Computed values

compound	space group	system	method	remark	result
CsCuO	Cmcm	temperature: 300, mass of: Cs, mass: 39.1	Boltzmann equation in r2SCAN+U, with Cs's mass set to 39.1	-	mean lattice thermal conductivity at 300 K by the Boltzmann equation in r2SCAN+U, with one element's mass changed 1.98 W/(m K); lattice thermal conductivity in its best direction at 300 K by the Boltzmann equation in r2SCAN+U, with one element's mass changed 3.28 W/(m K); lattice thermal conductivity in its worst direction at 300 K by the Boltzmann equation in r2SCAN+U, with one element's mass changed 1.19 W/(m K); ratio of the best direction's lattice thermal conductivity to the worst's at 300 K by the Boltzmann equation in r2SCAN+U, with one element's mass changed 2.76; mean lattice thermal conductivity with one isotope of each element at 300 K by the Boltzmann equation in r2SCAN+U, with one element's mass changed 1.99 W/(m K); mean width of the phonons, as a share of their frequency, at 300 K by the Boltzmann equation in r2SCAN+U, with one element's mass changed 4.94 %
Mg$_2$MnF$_6$	#162	temperature: 300, mass of: Mn, mass: 24.3	Boltzmann equation in r2SCAN+U, with Mn's mass set to 24.3	without scattering by spins	mean lattice thermal conductivity at 300 K by the Boltzmann equation in r2SCAN+U, with one element's mass changed 9.73 W/(m K); lattice thermal conductivity in its best direction at 300 K by the Boltzmann equation in r2SCAN+U, with one element's mass changed 11.06 W/(m K); lattice thermal conductivity in its worst direction at 300 K by the Boltzmann equation in r2SCAN+U, with one element's mass changed 7.07 W/(m K); ratio of the best direction's lattice thermal conductivity to the worst's at 300 K by the Boltzmann equation in r2SCAN+U, with one element's mass changed 1.56; mean lattice thermal conductivity with one isotope of each element at 300 K by the Boltzmann equation in r2SCAN+U, with one element's mass changed 9.78 W/(m K); lattice thermal conductivity along a at 300 K by the Boltzmann equation in r2SCAN+U, with one element's mass changed 11.06 W/(m K)
BeCo$_2$O$_4$	#227	temperature: 300, mass of: Be, mass: 1.0	Boltzmann equation in r2SCAN+U, with Be's mass set to 1	-	mean lattice thermal conductivity at 300 K by the Boltzmann equation in r2SCAN+U, with one element's mass changed 170.12 W/(m K); lattice thermal conductivity in its best direction at 300 K by the Boltzmann equation in r2SCAN+U, with one element's mass changed 170.12 W/(m K); lattice thermal conductivity in its worst direction at 300 K by the Boltzmann equation in r2SCAN+U, with one element's mass changed 170.12 W/(m K); ratio of the best direction's lattice thermal conductivity to the worst's at 300 K by the Boltzmann equation in r2SCAN+U, with one element's mass changed 1.00; mean lattice thermal conductivity with one isotope of each element at 300 K by the Boltzmann equation in r2SCAN+U, with one element's mass changed 170.53 W/(m K); mean width of the phonons, as a share of their frequency, at 300 K by the Boltzmann equation in r2SCAN+U, with one element's mass changed 0.12 %
MgNiO$_2$	#166	temperature: 300, mass of: Mg, mass: 58.7	Boltzmann equation in r2SCAN+U, with Mg's mass set to 58.7	without scattering by spins	mean lattice thermal conductivity at 300 K by the Boltzmann equation in r2SCAN+U, with one element's mass changed 25.64 W/(m K); lattice thermal conductivity in its best direction at 300 K by the Boltzmann equation in r2SCAN+U, with one element's mass changed 26.48 W/(m K); lattice thermal conductivity in its worst direction at 300 K by the Boltzmann equation in r2SCAN+U, with one element's mass changed 25.22 W/(m K); ratio of the best direction's lattice thermal conductivity to the worst's at 300 K by the Boltzmann equation in r2SCAN+U, with one element's mass changed 1.05; mean lattice thermal conductivity with one isotope of each element at 300 K by the Boltzmann equation in r2SCAN+U, with one element's mass changed 26.73 W/(m K); lattice thermal conductivity along a at 300 K by the Boltzmann equation in r2SCAN+U, with one element's mass changed 25.22 W/(m K)
CsCoGe2O6	P-31m	temperature: 300, mass of: Ge, mass: 55.0	Boltzmann equation in r2SCAN+U, with Ge's mass set to 55	-	mean lattice thermal conductivity at 300 K by the Boltzmann equation in r2SCAN+U, with one element's mass changed 16.38 W/(m K); mean lattice thermal conductivity with one isotope of each element at 300 K by the Boltzmann equation in r2SCAN+U, with one element's mass changed 17.09 W/(m K); mean width of the phonons, as a share of their frequency, at 300 K by the Boltzmann equation in r2SCAN+U, with one element's mass changed 0.96 %; share of the lattice thermal conductivity that is tunnelling between modes at 300 K by the Boltzmann equation in r2SCAN+U, with one element's mass changed 1.65 %; share of the heat-carrying phonons' scattering that is by four-phonon collisions at 300 K by the Boltzmann equation in r2SCAN+U, with one element's mass changed 7.1 %; free path beyond which half of the heat is carried at 300 K by the Boltzmann equation in r2SCAN+U, with one element's mass changed 31.3 nm
Pb$_3$Mg$_2$GeV$_2$O$_{12}$	#142	temperature: 300, mass of: Mg, mass: 65.4	Boltzmann equation in r2SCAN+U, with Mg's mass set to 65.4	-	mean lattice thermal conductivity at 300 K by the Boltzmann equation in r2SCAN+U, with one element's mass changed 0.92 W/(m K); lattice thermal conductivity in its best direction at 300 K by the Boltzmann equation in r2SCAN+U, with one element's mass changed 0.94 W/(m K); lattice thermal conductivity in its worst direction at 300 K by the Boltzmann equation in r2SCAN+U, with one element's mass changed 0.88 W/(m K); ratio of the best direction's lattice thermal conductivity to the worst's at 300 K by the Boltzmann equation in r2SCAN+U, with one element's mass changed 1.07; mean lattice thermal conductivity with one isotope of each element at 300 K by the Boltzmann equation in r2SCAN+U, with one element's mass changed 0.92 W/(m K); mean width of the phonons, as a share of their frequency, at 300 K by the Boltzmann equation in r2SCAN+U, with one element's mass changed 4.92 %
Ni2SiO4	Fd-3m	temperature: 300, mass of: Ni, mass: 42.8	Boltzmann equation in r2SCAN+U, with Ni's mass set to 42.8	without scattering by spins	mean lattice thermal conductivity at 300 K by the Boltzmann equation in r2SCAN+U, with one element's mass changed 29.52 W/(m K); lattice thermal conductivity in its best direction at 300 K by the Boltzmann equation in r2SCAN+U, with one element's mass changed 29.52 W/(m K); lattice thermal conductivity in its worst direction at 300 K by the Boltzmann equation in r2SCAN+U, with one element's mass changed 29.52 W/(m K); ratio of the best direction's lattice thermal conductivity to the worst's at 300 K by the Boltzmann equation in r2SCAN+U, with one element's mass changed 1.00; mean lattice thermal conductivity with one isotope of each element at 300 K by the Boltzmann equation in r2SCAN+U, with one element's mass changed 30.37 W/(m K); lattice thermal conductivity along a at 300 K by the Boltzmann equation in r2SCAN+U, with one element's mass changed 29.52 W/(m K)
potassium cuprate(III) (KCuO$_2$)	#63	temperature: 300, mass of: K, mass: 12.0	Boltzmann equation in r2SCAN+U, with K's mass set to 12	-	mean lattice thermal conductivity at 300 K by the Boltzmann equation in r2SCAN+U, with one element's mass changed 8.02 W/(m K); lattice thermal conductivity in its best direction at 300 K by the Boltzmann equation in r2SCAN+U, with one element's mass changed 17.29 W/(m K); lattice thermal conductivity in its worst direction at 300 K by the Boltzmann equation in r2SCAN+U, with one element's mass changed 2.65 W/(m K); ratio of the best direction's lattice thermal conductivity to the worst's at 300 K by the Boltzmann equation in r2SCAN+U, with one element's mass changed 6.52; mean lattice thermal conductivity with one isotope of each element at 300 K by the Boltzmann equation in r2SCAN+U, with one element's mass changed 8.07 W/(m K); mean width of the phonons, as a share of their frequency, at 300 K by the Boltzmann equation in r2SCAN+U, with one element's mass changed 2.77 %